Calculated properties

tetragonal Al4InAu3Ca2 [P-4m2, No. 115], neutral Au monovacancy (4-fold site), 30-atom cell / rMS-RPBEl / density of states within about 0.4 eV of the Fermi energy 0.424 states/eV per atom
tetragonal AlPd2Y3 [P4/mmm, No. 123], (110) face, 9.8 Å film / DFT (r2SCAN) / density of states within about 0.2 eV of the Fermi energy 0.561 states/eV per atom
LaRuAsO [P4/nmm], (100) surface, 6.1 Å film / hybrid DFT (HSE06) / calculated bandgap 0.0 eV
orthorhombic In2PdZr [Cmcm, No. 63] / DFT (r2SCAN) / average volume per atom 20 Å3/atom
CaRuP, (100) film, about 12 Å thick (on the ordered crystal's own axes) / HSE12 / density of states within about 0.2 eV of the Fermi energy 0.420 states/eV per atom
monoclinic HgCdMgTe3 [Cm, No. 8], Cu-on-Hg substitution, 1 in 6 / DFT (LDA) / calculated largest spacing between adjacent energy levels near the Fermi level 0.554 eV / calculated energy gap between occupied and unoccupied states 0.000 eV
kesterite ZnCu2GeTe4, Cd-on-Zn substitution, 1 in 4 / DFT (r2SCAN) / energy of substitution 0.2 eV
hexagonal AuHf4GeN2 [P-6m2, No. 187], neutral Ge monovacancy, 32-atom cell / DFT-PBEsol / density of states within about 0.4 eV of the Fermi energy 0.446 states/eV per atom
1T-palladium diselenide [P-3m1, No. 164] / vdW-DF3-opt1 / density of states within about 0.4 eV of the Fermi energy 0.404 states/eV per atom
triclinic Al2CdS3Se [P1, No. 1], neutral Cd monovacancy, 35-atom cell / hybrid DFT (HSE06) / calculated largest spacing between adjacent energy levels near the Fermi level 2.577 eV / calculated energy gap between occupied and unoccupied states 2.577 eV
SrCu7O12 [Im-3] / PBEsol+DMFT / largest lasting magnetic moment of any d shell in the paramagnetic regime 0.135 Bohr magnetons / largest instantaneous d-shell magnetic moment 0.981 Bohr magnetons
cubic CaRa2SeO6 [Fm-3m, No. 225], (110) face, 5.9 Å film / DFT (r2SCAN) / mean nearest-neighbor separation 2.038 Å / extent of the slab's atomic coordinates along the surface normal 5.042 Å / separation of the closest pair of atoms 1.723 Å
tetragonal PdRu3Ti8 [P4/mmm, No. 123], neutral Ti antisite on the Ru site (site 1 of 2), 48-atom cell, from the pure elements / r2SCAN+SOC (remark: doubtful: it includes the strain energy of another functional's geometry) / E_f 2.4 eV
rhombohedral bismuth telluride, Se-on-Bi substitution, 1 in 14 / hybrid DFT (HSE06) / calculated largest spacing between adjacent energy levels near the Fermi level 0.942 eV / calculated energy gap between occupied and unoccupied states 0.000 eV; vs lab value: undoped Bi2Te3 (tellurobismuthite, R-3m): band gap = 0.15 eV
cubic CoFe2Ge [F-43m, No. 216] / PBEsol+DMFT / largest lasting magnetic moment of any d shell in the paramagnetic regime 2.462 Bohr magnetons / largest instantaneous d-shell magnetic moment 2.686 Bohr magnetons
orthorhombic Al8Rh2Fe [Immm, No. 71] / DFT (r2SCAN) (remark: not the ground state) / formation energy per atom -0.5 eV atom⁻¹
orthorhombic BiAg2SbSe4 [Imma, No. 74], (110) face, 5.7 Å film / HSE12s / calculated bandgap 1.7 eV
rutile-type chromium dioxide, (100) face, 11.0 Å film / rev-vdW-DF2+U / density of states within about 0.2 eV of the Fermi energy 0.252 states/eV per atom / spin polarization P close to the Fermi level 100 % / highest spin magnetic moment among all atomic sites 2.511 Bohr magnetons
orthorhombic InAu3Y3Mg2 [Amm2, No. 38] / DFT-PBEsol / density of states within about 0.2 eV of the Fermi energy 0.681 states/eV per atom / G_VRH 33.84 GPa / VRH-averaged elastic modulus E 89.49 GPa / Poisson's ratio νH in the Hill approximation 0.322 / longitudinal acoustic velocity (polycrystalline average) 3.886 km/s / transverse elastic wave velocity in the polycrystal 1.990 km/s
hexagonal tungsten ditelluride [P-6m2, No. 187], atomically thin sheet, 2 layers / DFT (r2SCAN) / ionization potential 4.8 eV
orthorhombic Au2SrSiSe4 [I222, No. 23] / hybrid DFT (HSE06) / calculated min. direct gap 2.312 eV
monoclinic ZrHf2ScN4 [P2/m, No. 10], neutral Hf monovacancy (site 1 of 2), 32-atom cell, from the pure elements / DFT (LDA) (remark: doubtful: it includes the strain energy of another functional's geometry) / E_f 4.3 eV
triclinic Zn4Hg2S3Se3 [P1, No. 1], neutral Zn monovacancy (site 1 of 4), 24-atom cell / TM (remark: doubtful: the moment doesn't fit the electron count, so bands are partly filled on this k-mesh) / calculated largest spacing between adjacent energy levels near the Fermi level 0.883 eV / calculated energy gap between occupied and unoccupied states 0.000 eV
Y5CuTe4 [I4/m], (110) surface, 6.7 Å film / PET-OMat-S (machine-learned potential) / surface energy σ 0.5 J/m2